First-principles data

- HgIn2Te4 [I-42m]: PBEsol elastic tensor component C44 18.30 GPa, VRH Poisson's ratio 0.278, polycrystalline longitudinal elastic wave velocity vl 2.699 km s⁻¹, aggregate shear-wave velocity VS 1.496 km s⁻¹, θD from elastic constants 152.9 K [observed: C44 21.4 GPa (defect stannite, single crystal, ultrasonic pulse superposition)]
- rhombohedral GaInO3 [R3c]: MACE-MPA-0 (machine-learned potential) elastic tensor component C44 64.38 GPa, VRH Poisson's ratio 0.308, polycrystalline longitudinal elastic wave velocity vl 6.180 km s⁻¹, aggregate shear-wave velocity VS 3.257 km s⁻¹, θD from elastic constants 481.3 K
- In2SeS [R3m]: PET-OMAD-S+D3(BJ) (machine-learned potential) elastic tensor component C44 14.40 GPa, VRH Poisson's ratio 0.275
- tetragonal ScBS3 [I-4m2]: MACE-MPA-0 (machine-learned potential) elastic tensor component C44 27.84 GPa
- hexagonal ordered Hf0.5Zr0.5N [P-6m2]: PET-OMAD-S (machine-learned potential) elastic tensor component C44 139.0 GPa, VRH Poisson's ratio 0.239
- tetragonal InAgI2 [I4/mcm]: PET-OMAD-S (machine-learned potential) elastic tensor component C44 7.31 GPa, highest zone-center phonon frequency of the computed cell 133.6 cm-1, VRH Poisson's ratio 0.348, polycrystalline longitudinal elastic wave velocity vl 2.260 km s⁻¹, aggregate shear-wave velocity VS 1.091 km s⁻¹, θD from elastic constants 115.9 K
- trigonal Mo2W2TaC5 [P3m1]: PET-OMAD-S (machine-learned potential) elastic tensor component C44 208.4 GPa, VRH Poisson's ratio 0.234
- MgCu2ZrC2 [P4/mmm]: MACE-MPA-0 (machine-learned potential) elastic tensor component C44 36.26 GPa, VRH Poisson's ratio 0.287
- In6SbP3As2 [P3m1]: PET-OMAD-S+D3(BJ) (machine-learned potential) elastic tensor component C44 22.61 GPa, highest zone-center phonon frequency of the computed cell 329.0 cm-1
- rhombohedral ordered InP0.5Sb0.5 [R3m]: PW91 elastic tensor component C44 20.53 GPa, VRH Poisson's ratio 0.285, Vickers hardness predicted by an empirical model 3.417 GPa, polycrystalline longitudinal elastic wave velocity vl 3.879 km s⁻¹, aggregate shear-wave velocity VS 2.126 km s⁻¹, θD from elastic constants 223.0 K
- rhombohedral ZnCdGe2O6 [R3]: MACE-MPA-0 (machine-learned potential) elastic tensor component C44 23.52 GPa, highest zone-center phonon frequency of the computed cell 647.5 cm-1, VRH Poisson's ratio 0.259, polycrystalline longitudinal elastic wave velocity vl 4.728 km s⁻¹, aggregate shear-wave velocity VS 2.696 km s⁻¹, θD from elastic constants 392.5 K
- tetragonal ordered Sc0.5Ga0.5N [P4/mmm]: MACE-MPA-0 (machine-learned potential) elastic tensor component C44 120.2 GPa
- trigonal Pt4O4Se3S [P3m1]: rVV10 elastic tensor component C44 32.46 GPa, highest zone-center phonon frequency of the computed cell 399.1 cm-1, mixing enthalpy with respect to P3m1 PtOSe and P3m1 PtOS -0.036 meV/atom
- trigonal MoTiC [P3m1]: PET-OMat-S (machine-learned potential) elastic tensor component C44 65.48 GPa
- Sc4SbAs3Se8Te4 [R3m]: PET-OMAD-S+D3(BJ) (machine-learned potential) elastic tensor component C44 52.05 GPa, highest zone-center phonon frequency of the computed cell 275.3 cm-1, mixing enthalpy with respect to R3m ScSbSe2Te and R3m ScAsSe2Te 2.568 meV/atom, VRH Poisson's ratio 0.240
- NaKH2 [P4/mmm]: PBE elastic tensor component C44 13.88 GPa, VRH Poisson's ratio 0.194, polycrystalline longitudinal elastic wave velocity vl 5.005 km s⁻¹, aggregate shear-wave velocity VS 3.084 km s⁻¹, θD from elastic constants 378.8 K
- RuRhCo2 [P4/mmm]: MACE-MPA-0 (machine-learned potential) elastic tensor component C44 159.3 GPa, VRH Poisson's ratio 0.273, polycrystalline longitudinal elastic wave velocity vl 6.120 km s⁻¹, aggregate shear-wave velocity VS 3.421 km s⁻¹, θD from elastic constants 487.3 K
- trigonal Zn4CdMgO6 [P3m1]: SevenNet-0 (machine-learned potential) elastic tensor component C44 26.39 GPa
- NaCuCl2 [P3m1]: PBE elastic tensor component C44 0.49 GPa
- tetragonal In5P2As2Sb [I-4m2]: MACE-MPA-0+D3(BJ) (machine-learned potential) elastic tensor component C44 30.81 GPa, VRH Poisson's ratio 0.341, Vickers hardness predicted by an empirical model 3.224 GPa, polycrystalline longitudinal elastic wave velocity vl 4.096 km s⁻¹, aggregate shear-wave velocity VS 2.014 km s⁻¹, θD from elastic constants 220.1 K
- tetragonal In4La3I [I4/mcm]: MACE-MPA-0 (machine-learned potential) elastic tensor component C44 25.24 GPa, highest zone-center phonon frequency of the computed cell 162.6 cm-1
- trigonal InCsI2 [P-3m1]: PET-OMAD-S (machine-learned potential) elastic tensor component C44 9.69 GPa, VRH Poisson's ratio 0.345, polycrystalline longitudinal elastic wave velocity vl 2.037 km s⁻¹, aggregate shear-wave velocity VS 0.992 km s⁻¹, θD from elastic constants 92.11 K
- tetragonal SnHfSi2O8 [I-4m2]: MACE-MPA-0 (machine-learned potential) elastic tensor component C44 85.29 GPa, VRH Poisson's ratio 0.307, polycrystalline longitudinal elastic wave velocity vl 7.338 km s⁻¹, aggregate shear-wave velocity VS 3.873 km s⁻¹, θD from elastic constants 579.8 K
- trigonal SnInAg [P3m1]: PET-OMAD-S (machine-learned potential) elastic tensor component C44 22.43 GPa, VRH Poisson's ratio 0.408, polycrystalline longitudinal elastic wave velocity vl 2.972 km s⁻¹, aggregate shear-wave velocity VS 1.171 km s⁻¹, θD from elastic constants 139.7 K